Compound & Space group & System & Functional & Mean nearest-neighbor separation [Å] & Film thickness (nucleus to nucleus) [Å] & Shortest interatomic distance [Å] \\
\hline
tetragonal ordered Hf0.5Ti0.5N(001) slab & I41/amd, #141 & 8.7-Å-thick slab & r²SCAN & 2.109 & 6.703 & 1.981 \\